DFT results

According to BEEF-vdW, Sc<sub>4</sub>N<sub>2</sub>Se<sub>3</sub> (space group C2/m) has a computed band gap of 1.46 eV.